Simulation summary

α-cristobalite SiO2(101) with 4.9 single silanols per nm², etch step (*O)3Si(CF3) + HF(g) + H2O(g) → (*O)2SiF(CF3) + *OH + H2O(g) (HF breaking the Si-O back bond, with H2O as the proton's relay), 1.63 nm² cell by rev-vdW-DF2//r2SCAN+rVV10 (remark: not checked against measurements) => E$_{coads}$ (both molecules before reaction, negative when bound) -1.31 eV, reaction energy from separated reactants to separated products 0.99 eV, ΔE on going from isolated reactants to isolated products at the preferred site among those tested -0.39 eV
Si(100) 2×1 with both atoms of every dimer bearing one H, etch step (*Si)2(*SiH)SiF + HF(g) + H2O(g) → (*Si)(*SiH)SiF2 + *SiH + H2O(g) (HF breaking the Si-Si back bond, with H2O as the proton's relay), surface unit cell of 1.18 nm² by rev-vdW-DF2//r2SCAN+rVV10 (remark: not checked against measurements) => E$_{coads}$ of both molecules before reaction (negative if bound) -0.83 eV, reaction energy from the separated reactants to the separated products -0.74 eV, reaction energy to the adsorbed products, referenced to the separated reactants, excluding desorption -1.04 eV, product desorption energy 0.30 eV